{"compound": "amorphous Si3N4 with 4.3 NH2 and 4.3 NH per nm², carrying the product of Ru(dmbd)(CO)3 → Ru(dmbd)(CO)2* + CO", "system": "H2 adsorbed, 1.16 nm² cell, gas at 10 Pa", "method": "transition-state theory on HSE06-D3(BJ)//r2SCAN+rVV10", "remark": "not checked against measurements; one patch of a glass that a learned potential made; the slab has a lower form", "log10 of the equilibrium site occupancy (fraction of sites) by the intact molecule at 250 °C, neglecting reactions": -7.9}
{"compound": "Co(0001) (clean surface)", "system": "bis(dimethylamino)dimethylsilane adsorbed, 0.84 nm² supercell, gas pressure 10 Pa", "method": "transition-state theory on rev-vdW-DF2//r2SCAN+rVV10", "remark": "this method missed its lab check on desorption; crowded by its periodic images", "log10 of the equilibrium site occupancy (fraction of sites) by the intact molecule at 250 °C, neglecting reactions": -6.2}
{"compound": "hydroxylated m-ZrO2(-111) surface (4.5 bridging OH/nm²)", "system": "(dimethylamino)trimethylsilane adsorbed, 1.33 nm² supercell, gas pressure 10 Pa", "method": "transition-state theory on ωB97M-V//r2SCAN+rVV10", "remark": "not checked against measurements; includes a rearrangement of the surface", "log10 of the equilibrium site occupancy (fraction of sites) by the intact molecule at 250 °C, neglecting reactions": -4.2}
{"compound": "Mo(110) (clean surface)", "system": "H2 adsorbed on a full inhibitor layer of benzenethiol (bound by PhSH → C6H5* + S* + ½ H2; 2.0 per nm²), 1.54 nm² supercell, gas pressure 10 Pa", "method": "transition-state theory on optB88-vdW//r2SCAN+rVV10", "remark": "r2SCAN+rVV10 missed its lab check on layers' densities and losses", "log10 of the equilibrium site occupancy (fraction of sites) by the intact molecule at 250 °C, neglecting reactions": -7.5}
{"compound": "amorphous SiO2 with 4.1 OH/nm²", "system": "acetic acid adsorbed, 1.45 nm² supercell, gas pressure 10 Pa", "method": "transition-state theory on HSE06-D3(BJ)//r2SCAN+rVV10", "remark": "not checked against measurements; one patch of a glass that a learned potential made; the slab has a lower form", "log10 of the equilibrium site occupancy (fraction of sites) by the intact molecule at 250 °C, neglecting reactions": -3.5}
{"compound": "amorphous HfO2 with 6.7 OH per nm²", "system": "dichlorobis(cyclopentadienyl)hafnium adsorbed on a full inhibitor layer of bis(dimethylamino)dimethylsilane (bound by SiMe2(NMe2)2 + H* → SiC4H12N* + C2H7N; 1.7 per nm²), 1.19 nm² cell, gas at 10 Pa", "method": "transition-state theory on HSE06-D3(BJ)//r2SCAN+rVV10", "remark": "not checked against measurements; one patch of a glass that a learned potential made; with estimated vibrations", "log10 of the equilibrium site occupancy (fraction of sites) by the intact molecule at 250 °C, neglecting reactions": -6.5}
{"compound": "Ru(0001) (clean surface)", "system": "tetrakis(dimethylamido)hafnium adsorbed on a full inhibitor layer of hexanethiol (bound by HexSH → C6H13S* + ½ H2; 5.7 per nm²), 1.57 nm² supercell, gas pressure 10 Pa", "method": "transition-state theory on optB88-vdW//r2SCAN+rVV10", "remark": "not checked against measurements; with estimated vibrations", "log10 of the equilibrium site occupancy (fraction of sites) by the intact molecule at 250 °C, neglecting reactions": -9.6}
{"compound": "Si(110):H with one Si–H bond per top-layer atom", "system": "SiH3Cl adsorbed, 1.25 nm² supercell, gas pressure 10 Pa", "method": "transition-state theory on rev-vdW-DF2//r2SCAN+rVV10", "remark": "not checked against measurements", "log10 of the equilibrium site occupancy (fraction of sites) by the intact molecule at 250 °C, neglecting reactions": -9.3}
{"compound": "wurtzite CoO(0001) with 5.7 bridging OH per nm² (a model of cobalt's native oxide)", "system": "MoCl5 adsorbed on a full inhibitor layer of acetic acid (bound by AcOH + OH* → C2H3O2* + H2O; 5.7 per nm²), less one molecule per cell,, 1.40 nm² cell, gas at 10 Pa", "method": "transition-state theory on optB88-vdW//r2SCAN+rVV10", "remark": "not checked against measurements; it binds more strongly between the inhibitors; this method nearly closes the oxide's gap; with estimated vibrations", "log10 of the equilibrium site occupancy (fraction of sites) by the intact molecule at 400 °C, neglecting reactions": -2.6}
{"compound": "W(110) (clean surface)", "system": "tetrakis(dimethylamido)hafnium adsorbed on a full inhibitor layer of benzaldehyde (bound by benzaldehyde → C7H5O* + ½ H2; 2.0 per nm²), 1.48 nm² supercell, gas pressure 10 Pa", "method": "transition-state theory on rev-vdW-DF2//r2SCAN+rVV10", "remark": "not checked against measurements; with estimated vibrations", "log10 of the equilibrium site occupancy (fraction of sites) by the intact molecule at 250 °C, neglecting reactions": -12.3}
{"compound": "a-WO3 surface (4.1 OH nm⁻²) representing the native oxide of tungsten", "system": "Hf(NO3)4 adsorbed, 1.46 nm² supercell, gas pressure 10 Pa", "method": "transition-state theory on r2SCAN+rVV10", "remark": "not checked against measurements; one patch of a glass that a learned potential made", "log10 of the equilibrium site occupancy (fraction of sites) by the intact molecule at 250 °C, neglecting reactions": -2.3}
{"compound": "clean (100)-oriented TiN surface", "system": "MoOCl4 adsorbed on a full inhibitor layer of acetylacetone (enol) (bound by Hacac → C5H7O2* + ½ H2; 3.4 per nm²), 1.78 nm² supercell, gas pressure 10 Pa", "method": "transition-state theory on r2SCAN+rVV10", "remark": "not checked against measurements; each molecule is taken to wait as the bound ion; its electronic state is in doubt; the adsorbed precursor is ionized, so this holds only at about one per cell; with estimated vibrations", "log10 of the equilibrium site occupancy (fraction of sites) by the intact molecule at 400 °C, neglecting reactions": 0.0}
{"compound": "amorphous Al2O3 with 7.2 OH per nm²", "system": "MoO2Br2 adsorbed on a full inhibitor layer of (dimethylamino)trimethylsilane (bound by SiMe3(NMe2) + H* → SiC3H9* + C2H7N; 2.7 per nm²), less one molecule per cell,, 1.11 nm² cell, gas at 10 Pa", "method": "transition-state theory on rev-vdW-DF2//r2SCAN+rVV10", "remark": "not checked against measurements; one patch of a glass that a learned potential made; the slab has a lower form; with estimated vibrations", "log10 of the equilibrium site occupancy (fraction of sites) by the intact molecule at 400 °C, neglecting reactions": -4.2}
{"compound": "amorphous Ta2O5 with 4.7 OH/nm²", "system": "(2,4-dimethylpentadienyl)(ethylcyclopentadienyl)ruthenium adsorbed, 1.27 nm² supercell, gas pressure 10 Pa", "method": "transition-state theory on ωB97M-V//r2SCAN+rVV10", "remark": "not checked against measurements; one patch of a glass that a learned potential made; the slab has a lower form", "log10 of the equilibrium site occupancy (fraction of sites) by the intact molecule at 250 °C, neglecting reactions": -0.8}
{"compound": "bare C54-phase TiSi2(001)", "system": "MoO2Cl2 adsorbed on a full inhibitor layer of pyridine (bound by pyridine → C5H4N* + H*; 3.8 per nm²), less one molecule per cell,, 1.57 nm² supercell, gas pressure 10 Pa", "method": "transition-state theory on optB88-vdW//r2SCAN+rVV10", "remark": "not checked against measurements; the slab has a lower form; with estimated vibrations", "log10 of the equilibrium site occupancy (fraction of sites) by the intact molecule at 400 °C, neglecting reactions": -1.5}
{"compound": "Cu(111) (clean surface)", "system": "MoO2Cl2 adsorbed on a full inhibitor layer of butanethiol (bound by BuSH → C4H9S* + ½ H2; 6.1 per nm²), less one molecule per cell,, 1.48 nm² supercell, gas pressure 10 Pa", "method": "transition-state theory on rev-vdW-DF2//r2SCAN+rVV10", "remark": "not checked against measurements; the inhibitors move aside, over an unknown barrier; with estimated vibrations", "log10 of the equilibrium site occupancy (fraction of sites) by the intact molecule at 400 °C, neglecting reactions": -7.6}